amorphous ZrF4, reaction Zr* + 4 F* + Hacac(g) → Zr vacancy + ZrF3(acac)(g) + HF(g) at a top Zr atom (originally bonded to 6 F), 1.39 nm² cell / r²SCAN+rVV10 (remark: this method missed its lab check on which materials etch; one site of one small amorphous model) / overall ΔE per removed atom: 2.74 eV
F-loss channel forming NbO⁻ in DEA to gaseous NbOF / PBE0-D3(BJ)//ωB97X-D3(BJ) (remark: not checked against measurements) / thermochemical onset at 0 K: 4.70 eV
reaction Ir(cod)(Cp)* + O* → Ir(cod)* + cyclo[CH(O)CHCHCHCH]* on Ir(111), cod: 1,5-cyclooctadiene / r²SCAN+rVV10//rev-vdW-DF2 (remark: this method puts whole depositions too far uphill) / reaction energy with each species adsorbed separately: -2.67 eV
hydroxylated α-Al2O3(0001) (15.3 bridging OH/nm²), C atom (in C10H14IrO4; bonded to O and 2 C; C-O 1.28 Å, C-C 1.40 to 1.50 Å; one of 2 alike) of the adsorbed product of the step O-H* + Ir(acac)3 → O-Ir(acac)2* + Hacac, coverage 0.73 × 10¹⁴ cm⁻² / r²SCAN on r²SCAN+rVV10 geometries (remark: the product may have lower forms; less sure, as electrons probably drifted into a level that the hole pulls down) / Bader charge on C in the core-hole state, including the charge of the hole: -0.41 e / Bader electrons gained by the adsorbate upon core-hole creation (overestimates the charge transfer): 0.25
a-In–Ga–Zn–O with cation ratio In:Ga:Zn = 3:1:2, Ga atom (bonded to 5 O; to 4 O without the defect; 3.56 Å from the defect) at interstitial H (charge -1; as H on metal; nearest metals Zn at 1.8 Å, In at 1.9 Å, Zn at 2.5 Å, In at 2.7 Å and Ga at 3.3 Å) / LAK on r²SCAN geometries (remark: such values missed their lab check; a learned potential made the glass; usually not the lowest form at this charge; includes a lasting rearrangement of the glass) / gallium-71 quadrupolar coupling C_Q: 15.1 MHz
the gas-phase reaction Cr(C2H4)(CO)5 → Cr(CO)5 + C2H4 / a collision-limit estimate on r²SCAN-D4//PBE0-D3(BJ) (remark: not checked against measurements) / log₁₀ of the upper-bound high-pressure-limit rate coefficient in s⁻¹ at 200 °C: 5.2 / log₁₀ of the upper-bound high-pressure-limit rate coefficient in s⁻¹ at 300 °C: 7.4 / log₁₀ of the upper-bound high-pressure-limit rate coefficient in s⁻¹ at 400 °C: 9.0
interstitial Cu in organosilicate glass (SiCOH), CH3/Si = 1/3, total charge +1, EF halfway between the band edges, sample mean over cells with the metal at each cell's lowest-energy site / DFT-r2SCAN (remark: not checked against measurements; the glass is a bond-switching model) / E_sol (ref. bulk Cu): 2.24 eV / E_sol (ref. free Cu atom): -1.66 eV
gas-phase EI fragmentation pathway Pt(C2H4)(CO)2 + e⁻ → [Pt(C2H4)(CO)]⁺ + CO + 2e⁻ / r²SCAN-D4//ωB97X-D3(BJ) (remark: not checked against measurements) / thermochemical onset at 0 K: 10.15 eV
non-crystalline SiO2 with 4.1 surface OH groups per square nanometer, reaction Ru(dmbd)(CO)3 → Ru(dmbd)(CO)2* + CO (Ru(dmbd)(CO)3 = tricarbonyl(2,3-dimethylbutadiene)ruthenium) at a full inhibitor layer of (dimethylamino)trimethylsilane (bound by SiMe3(NMe2) + H* → SiC3H9* + C2H7N; 2.8 per nm²), less one molecule per cell,, in-plane cell area 1.45 nm², pressure of the gas 10 Pa / transition-state theory on r²SCAN+rVV10 (remark: not checked against measurements; a spectator ligand has slipped on or left its metal; from a constrained structure, not a true saddle; one patch of a glass that a learned potential made; the constraint may raise the top; the slab has a lower form; the true top may be higher; with estimated vibrations) / log10 of net reaction events per site per second at 150 °C, disregarding competing reactions: -30.8 / log10 of net reaction events per site per second at 250 °C, disregarding competing reactions: -25.6 / log10 of net reaction events per site per second at 350 °C, disregarding competing reactions: -22.0
(100) HfF4, reaction Hf(hfac)3* + F* + Hhfac(g) → Hf(hfac)4* + HF(g) at a top Hf atom (originally bonded to 6 F), simulation cell with a 1.52 nm² cross-section parallel to the surface / rev-vdW-DF2//r²SCAN+rVV10 (remark: not checked against measurements; a state may be metastable; crowded by its periodic images) / ligand uptake energy (negative = exothermic): 1.03 eV
gas-phase dissociation ZnMe(NEt2) → ZnMe + NEt2 / r²SCAN-D4//ωB97X-D3(BJ) (remark: not checked against measurements) / dissociation energy at 0 K: 2.88 eV
SiGe:Bi (F-43m, N_Bi = 7.3×10²⁰ cm⁻³, 3.12% of Si sites), ordered alloy, neutral dopants in a periodic supercell, undoped r2SCAN lattice parameters, without SOC / HSE06 on r²SCAN geometries (remark: not checked against measurements) / dopant-induced shift of the lowest CBM sublevel: -0.088 eV / spectral weight of the lowest CBM-derived level: 87 % / doping-induced shift of the second-lowest level of the split conduction band edge: 0.079 eV / spectral weight of the second-lowest level formed by splitting of the conduction band edge Ec: 8 %
gaseous trimethoxoaluminium (Al(OMe)3), O atom (bonded to C and Al; one of 3 alike), free gas-phase molecule / r²SCAN on r²SCAN+rVV10 geometries / ground-state Bader charge of O: -1.40 e / Bader charge on O in the core-hole state, including the charge of the hole: -0.75 e
gaseous n-C3F7OCH3⁻, doublet, in loosely held pieces, anion of: heptafluoropropyl methyl ether / ωB97X-D3(BJ) / zero-point energy: 1.958 eV
ion-pair production in the gas phase (e + C2HCl3 → CHClCCl⁺ + Cl⁻ + e), parent molecule: trichloroethylene / CCSD(T)//ωB97X-D3(BJ) (remark: not checked against measurements) / thermochemical onset at 0 K: 8.97 eV
TiBr3···HBr complex in the exit channel of the gas-phase abstraction reaction between TiBr4 and atomic hydrogen, doublet spin state / PBE0-D3(BJ)//ωB97X-D3(BJ) (remark: not checked against measurements) / H(298 K) − ΣH(free reactants, 298 K): -93.7 kJ/mol